Computed values

Calculations on Si-H bond cleavage in SiH₂(SiH₃)-H (Si cluster model) by aqueous F⁻ (with 3 extra explicit water molecules and 1 M etchant, via an associative route) with ωB97M-V/C-PCM//B3LYP-D4 (remark: this method missed its lab check) yield a Gibbs free energy of association of the separated reactants into the reactant complex at 25 °C of 33.8 kJ/mol, a Gibbs free energy of the first transition state (Si-F bond formation) relative to the separated reactants at 25 °C of 54.0 kJ/mol, a relative Gibbs energy of the intermediate adduct (25 °C, separated reactants taken as zero) of 52.0 kJ/mol, a ΔG(TS2, Si–H cleavage + H transfer) vs. separated reactants at 25 °C of 108.6 kJ/mol and a relative Gibbs energy of the post-reaction complex (25 °C, separated reactants as zero) of -22.7 kJ/mol.

Calculations on water attack on the SiN_x model cluster Si(NH₂)₃-NHSi(OH)₃ in the aqueous phase with rupture of the Si–N bond (associative pathway in pure water, 3 extra explicit H2O) with PBE0-D3(BJ)/SMD//B3LYP-D4 (remark: this method missed its lab check) yield a Gibbs free energy of association of the separated reactants into the reactant complex at 25 °C of -2.6 kJ/mol, a G(TS1) − G(separated reactants) for Si–O bond formation with H transfer at 25 °C of 46.3 kJ/mol, a free-energy difference at 25 °C (first intermediate, an adduct, minus separated reactants) of -11.5 kJ/mol, a TS2 free energy referenced to the free reactants (H-transfer step, T = 25 °C) of 22.8 kJ/mol, a Gibbs free energy of the second intermediate (adduct) relative to the separated reactants at 25 °C of -12.0 kJ/mol and a Gibbs free energy of the third intermediate (adduct) relative to the separated reactants at 25 °C of 10.0 kJ/mol.

With PBE0-D3(BJ)/SMD//B3LYP-D4, we obtain for the aqueous cleavage of the Si-O bond of SiF3-OSiH3 (a cluster model of SiO2) by HF (3 further explicit waters, etchant at 1 mol/L, associative path) (remark: this method missed its lab check) a Gibbs free energy of association of the separated reactants into the reactant complex at 25 °C of 26.2 kJ/mol, a relative Gibbs free energy of TS1 (Si-F bond forming and 2 H transfers, 25 °C, separated reactants set to zero) of 37.6 kJ/mol, a free-energy difference at 25 °C (first intermediate, an adduct, minus separated reactants) of 2.0 kJ/mol, a Gibbs free energy of TS2 (Si–O bond formation with H transfer) relative to the separated reactants at 25 °C of 26.9 kJ/mol, a Gibbs free energy of the second intermediate (adduct) relative to the separated reactants at 25 °C of 19.7 kJ/mol and a Gibbs free energy of the third intermediate (adduct) relative to the separated reactants at 25 °C of 9.9 kJ/mol.

Calculations on the H₃PO₄-induced splitting of the Si–N bond in a water-solvated silicon nitride cluster (Si(NH₂)₃-NHSi(OH)₃) (with 3 extra explicit water molecules and 1 M etchant, via an associative route) with r2SCAN-D4/SMD//B3LYP-D4 (remark: this method missed its lab check) yield a Gibbs free energy of association of the separated reactants into the reactant complex at 25 °C of -32.8 kJ/mol, a G(TS1) − G(separated reactants) for Si–O bond formation with H transfer at 25 °C of -4.5 kJ/mol, a free-energy difference at 25 °C (first intermediate, an adduct, minus separated reactants) of -88.7 kJ/mol, a TS2 free energy referenced to the free reactants (H-transfer step, T = 25 °C) of -47.3 kJ/mol, a Gibbs free energy of the second intermediate (adduct) relative to the separated reactants at 25 °C of -62.3 kJ/mol and a Gibbs free energy of the third intermediate (adduct) relative to the separated reactants at 25 °C of -65.8 kJ/mol.

Calculations on the aqueous-phase reaction of OH⁻ with GeF₃-GeH₃ (Ge cluster model) that breaks the Ge-Ge bond (with 3 extra explicit water molecules and 1 M etchant, via an associative route) with LC-ωPBE-D3(BJ)/SMD//B3LYP-D4 (remark: this method missed its lab check) yield a Gibbs free energy of association of the separated reactants into the reactant complex at 25 °C of 38.6 kJ/mol, a relative Gibbs energy of the intermediate adduct (25 °C, separated reactants taken as zero) of -57.4 kJ/mol, a Gibbs energy of the second transition state relative to the separated reactants (Ge-O forms, Ge-Ge breaks and H transfer, 25 °C) of 90.1 kJ/mol and a relative Gibbs energy of the post-reaction complex (25 °C, separated reactants as zero) of -71.9 kJ/mol.

With LC-ωPBE-D3(BJ)/SMD//B3LYP-D4, we obtain for the aqueous cleavage of the Si-N bond of Si(NHSiH3)2F-NHSiH3 (a cluster model of silicon nitride) by H2O2 (keeping its O-O bond) (with 3 extra explicit water molecules and 1 M etchant, via an associative route) (remark: this method missed its lab check) a Gibbs free energy of association of the separated reactants into the reactant complex at 25 °C of 32.1 kJ/mol, a free-energy difference at 25 °C (first intermediate, an adduct, minus separated reactants) of 71.8 kJ/mol, a Gibbs free energy of the second intermediate (adduct) relative to the separated reactants at 25 °C of 33.0 kJ/mol, a Gibbs free energy of the third intermediate (adduct) relative to the separated reactants at 25 °C of 30.4 kJ/mol, a Gibbs free energy change from the isolated reactants to transition state 3 (silicon–nitrogen bond scission) at 25 °C of 47.2 kJ/mol and a relative Gibbs energy of the post-reaction complex (25 °C, separated reactants as zero) of 2.9 kJ/mol.

With PBE0-D3(BJ)/SMD//B3LYP-D4, we obtain for the aqueous cleavage of the Si-N bond of Si(OH)3-N(SiH3)2 (a cluster model of silicon nitride) by HF with acetic acid (3 further explicit waters, etchant at 1 mol/L, its parts already together, associative path) (remark: this method missed its lab check) a Gibbs free energy of association of the separated reactants into the reactant complex at 25 °C of 8.8 kJ/mol, a Gibbs free energy of the first transition state (Si-F bond formation) relative to the separated reactants at 25 °C of 57.0 kJ/mol, a free-energy difference at 25 °C (first intermediate, an adduct, minus separated reactants) of 27.8 kJ/mol, a free energy at 25 °C of the second activated complex (2 hydrogen transfers) relative to the sum of the individual reactant free energies of 64.8 kJ/mol, a Gibbs free energy of the second intermediate (adduct) relative to the separated reactants at 25 °C of 19.8 kJ/mol and a Gibbs free energy change from the isolated reactants to transition state 3 (silicon–nitrogen bond scission) at 25 °C of 29.3 kJ/mol.

With r2SCAN-D4/SMD//B3LYP-D4, we obtain for H₃O⁺-assisted hydrolysis of Ge(OH)₃–OGeH₃ (a cluster mimicking GeO₂) at the Ge–O bond in water (with 3 extra explicit water molecules and 1 M etchant, via an associative route) (remark: this method missed its lab check; probably too high, as the hydronium must stay beside the bond) a Gibbs free energy of association of the separated reactants into the reactant complex at 25 °C of 26.0 kJ/mol, a G(TS1) − G(separated reactants) for Ge–O bond formation with H transfer at 25 °C of 32.6 kJ/mol, a relative Gibbs energy of the intermediate adduct (25 °C, separated reactants taken as zero) of 33.1 kJ/mol, a Gibbs free energy ΔG at 25 °C of the second transition state, involving cleavage of the Ge–O bond and 2 hydrogen transfers, referenced to infinitely separated reactants of 45.3 kJ/mol and a relative Gibbs energy of the post-reaction complex (25 °C, separated reactants as zero) of 28.1 kJ/mol.

Calculations on the aqueous cleavage of the Si-N bond of Si(OSiH3)2(OH)-NHSiH3 (a cluster model of silicon oxynitride) by water (helped by H3PO4) (3 further explicit waters, etchant at 1 mol/L, associative path) with ωB97M-V/C-PCM//B3LYP-D4 (remark: this method missed its lab check) yield a Gibbs free energy of association of the separated reactants into the reactant complex at 25 °C of 46.6 kJ/mol, a Gibbs free energy of the first transition state (Si-O bond formation) relative to the separated reactants at 25 °C of 63.2 kJ/mol, a free-energy difference at 25 °C (first intermediate, an adduct, minus separated reactants) of 41.5 kJ/mol, a Gibbs free energy of the second intermediate (adduct) relative to the separated reactants at 25 °C of 41.9 kJ/mol and a relative Gibbs energy of the post-reaction complex (25 °C, separated reactants as zero) of -21.8 kJ/mol.

With PBE0-D3(BJ)/SMD//B3LYP-D4, we obtain for the breaking of the Sc-O bond in a cluster model of Sc₂O₃, ScF₂(H₂O)-OSc(OH)₂(H₂O), on reaction with OH⁻ in the aqueous phase (hydrolysis reaction, 3 additional explicit waters, etchant concentration 1 mol/L) (remark: this method missed its lab check; includes the metal's uptake of water; the metal may hold too few waters; forms with a further bridge, which can be much lower, were left out) a Gibbs free energy of association of the separated reactants into the reactant complex at 25 °C of -86.8 kJ/mol, a free energy barrier to Sc–O bond breaking measured from the isolated reactants at 25 °C of -41.9 kJ/mol and a relative Gibbs energy of the post-reaction complex (25 °C, separated reactants as zero) of -53.7 kJ/mol.

With DLPNO-CCSD(T)/CBS//B3LYP-D4 plus ωB97M-V/SMD solvation, we obtain for the cleavage of the Si–Si bond in the Si cluster model SiH(SiH₃)(OH)-SiH₃ by aqueous OH⁻ (with 3 extra explicit water molecules and 1 M etchant, via an associative route) (remark: this method missed its lab check) a Gibbs free energy of association of the separated reactants into the reactant complex at 25 °C of -17.6 kJ/mol, a Gibbs free energy of the first transition state (Si-O bond formation) relative to the separated reactants at 25 °C of 40.8 kJ/mol, a free-energy difference at 25 °C (first intermediate, an adduct, minus separated reactants) of 19.2 kJ/mol, a free energy of the Si–Si cleavage transition state TS2 at 25 °C relative to the reactants at infinite separation of 20.7 kJ/mol, a relative free energy of the bond-cleaved second intermediate bearing a new group on its center (25 °C, sum of isolated reactants set to zero) of 1.0 kJ/mol and a free energy of the H-transfer transition state TS3 relative to the isolated reactants at 25 °C of 6.4 kJ/mol.

With DLPNO-CCSD(T)/CBS//B3LYP-D4 plus ωB97M-V/SMD solvation, we obtain for the aqueous cleavage of the Si-H bond of SiHF2-H by HF (3 further explicit waters, etchant at 1 mol/L, associative path) (remark: this method missed its lab check) a Gibbs free energy of association of the separated reactants into the reactant complex at 25 °C of 29.6 kJ/mol, a relative Gibbs free energy of TS1 (Si-F bond forming and 2 H transfers, 25 °C, separated reactants set to zero) of 33.7 kJ/mol, a relative Gibbs energy of the intermediate adduct (25 °C, separated reactants taken as zero) of 16.3 kJ/mol, a ΔG(TS2, Si–H cleavage + H transfer) vs. separated reactants at 25 °C of 60.9 kJ/mol and a relative Gibbs energy of the post-reaction complex (25 °C, separated reactants as zero) of -71.9 kJ/mol.

With ωB97M-V/SMD//B3LYP-D4, we obtain for the aqueous cleavage of the Si-O bond of Si(OH)2-O in the ring Si(OH)2O(SiH2O)2 (a cluster model of strained SiO2) by F⁻ (with 3 extra explicit water molecules and 1 M etchant, via an associative route) (remark: this method missed its lab check) a Gibbs free energy of association of the separated reactants into the reactant complex at 25 °C of 15.7 kJ/mol, a Gibbs free energy of the first transition state (Si-F bond formation) relative to the separated reactants at 25 °C of 33.7 kJ/mol, a relative Gibbs energy of the intermediate adduct (25 °C, separated reactants taken as zero) of 17.8 kJ/mol, a free energy of the second transition state (Si–O bond breaking) relative to the isolated reactants at 25 °C of 43.7 kJ/mol and a relative Gibbs energy of the post-reaction complex (25 °C, separated reactants as zero) of 16.6 kJ/mol.

Calculations on the aqueous cleavage of the Sn-O bond of Sn(CH3)(OH)2-OSn(OH)2CH3 (a cluster model of a tin-oxo resist) by acetic acid (3 extra explicit H2O, [etchant] = 1 M, incoming ligand coordinates to the metal first) with ωB97M-V/SMD//B3LYP-D4 (remark: this method missed its lab check; includes the metal's uptake of water; the metal may hold too few waters; forms with a further bridge, which can be much lower, were left out) yield a Gibbs free energy of association of the separated reactants into the reactant complex at 25 °C of -4.8 kJ/mol, a ΔG(INT) relative to isolated reactants (bond unbroken, new metal-bound group other than H₂O, T = 25 °C) of -29.2 kJ/mol and a relative Gibbs energy of the post-reaction complex (25 °C, separated reactants as zero) of -19.6 kJ/mol.

Calculations on aqueous-phase Si–O bond scission in the SiO₂ cluster model Si(OSiH₃)₂(OH)-OSiH₃ by HF in the presence of H₃PO₄ (3 additional explicit water molecules, 1 M preassociated etchant, associative pathway) with ωB97M-V/C-PCM//B3LYP-D4 (remark: this method missed its lab check) yield a Gibbs free energy of association of the separated reactants into the reactant complex at 25 °C of 43.8 kJ/mol, a Gibbs free energy of the first transition state (Si-F bond formation) relative to the separated reactants at 25 °C of 68.3 kJ/mol, a free-energy difference at 25 °C (first intermediate, an adduct, minus separated reactants) of 54.6 kJ/mol, a Gibbs free energy of the second intermediate (adduct) relative to the separated reactants at 25 °C of 44.2 kJ/mol, a Gibbs free energy change from the isolated reactants to transition state 3 (silicon–oxygen bond scission) at 25 °C of 46.1 kJ/mol and a relative Gibbs energy of the post-reaction complex (25 °C, separated reactants as zero) of 27.2 kJ/mol.

Calculations on Ge-H scission by HF (aq., Ge(SiH₃)F₂-H cluster for SiGe) (with 3 extra explicit water molecules and 1 M etchant, via an associative route) with PBE0-D3(BJ)/SMD//B3LYP-D4 (remark: this method missed its lab check) yield a Gibbs free energy of association of the separated reactants into the reactant complex at 25 °C of 25.6 kJ/mol, a G(TS1) − G(separated reactants) for Ge–F bond formation with H transfer at 25 °C of 23.3 kJ/mol, a relative Gibbs energy of the intermediate adduct (25 °C, separated reactants taken as zero) of 22.3 kJ/mol, a ΔG(TS2, Ge–H cleavage + H transfer) vs. separated reactants at 25 °C of 111.9 kJ/mol and a relative Gibbs energy of the post-reaction complex (25 °C, separated reactants as zero) of 5.5 kJ/mol.